Computed values

At the r2SCAN+rVV10 shifted to the HSE06 gap level, triclinic C6H12N4OS (space group P-1) shows a theoretical onset energy in excess of the band gap E_g of 0.09 eV, an energy at which direct absorption first reaches 10 per micrometre of 3.73 eV, a 589 nm absorption coefficient due to k-conserving transitions of 0.00 per μm and a theoretical maximum power conversion efficiency of a 0.5 μm thick solar cell from direct absorption of 0.5 %.
According to r²SCAN, tetragonal Fe6Ge2N (space group P4/mmm) has a bandwidth of hyperbolic dispersion of 0.00 eV and a mean imaginary part of the interband dielectric function from 800 to 2500 nm of 41.